Relaxed structures from a DFT study of the aqueous oxidation of the Ge-H bond of GeH2(GeH3)-H (a cluster model of germanium) by H2O2 with F⁻; 3 further explicit waters, its parts already together, one-step oxidation

They can include metastable forms and fragments. Learned potentials proposed many of the starting structures.

The reactants' complex (1 F, 2 Ge, 14 H and 5 O atoms, charge -1, singlet), relaxed in B3LYP-D4 in a continuum of water:
22
pbc="F F F"
Ge -0.324 -2.715 -1.44
Ge -1.85 -0.943 -0.768
H -3.126 -0.983 -1.634
O 0.088 3.067 0.419
O 0.103 3.221 1.856
F 2.073 1.542 -0.001
O 1.623 0.512 -2.363
O 1.359 -0.426 1.51
O -0.791 0.792 2.626
H 0.956 -2.702 -0.578
H -0.995 -4.095 -1.273
H 0.088 -2.552 -2.916
H -2.268 -1.115 0.707
H -1.196 0.442 -0.933
H 0.899 2.487 0.244
H -0.293 2.361 2.171
H 0.685 0.27 -2.343
H 1.794 0.908 -1.467
H 1.141 -1.164 0.921
H 1.668 0.309 0.905
H -0.051 0.264 2.221
H -1.582 0.521 2.135

The products' complex (1 F, 2 Ge, 14 H and 5 O atoms, charge -1, singlet), relaxed in B3LYP-D4 in a continuum of water:
22
pbc="F F F"
Ge 0.419 1.431 2.116
Ge -1.32 -0.26 1.875
H -0.789 -1.034 -0.317
O -1.595 -0.641 0.111
O -1.31 1.504 -1.646
F 0.532 -1.558 -1.154
O -0.932 -0.939 -3.318
O 1.457 0.882 -1.532
O 1.928 -2.193 0.978
H 0.063 2.684 1.293
H 0.553 1.833 3.599
H 1.783 0.897 1.633
H -2.702 0.243 2.332
H -0.973 -1.586 2.588
H -1.548 0.824 -0.974
H -0.328 1.476 -1.631
H -0.371 -1.263 -2.573
H -1.217 -0.063 -2.995
H 1.873 1.169 -0.706
H 1.172 -0.055 -1.362
H 1.402 -1.961 0.169
H 1.904 -1.389 1.517
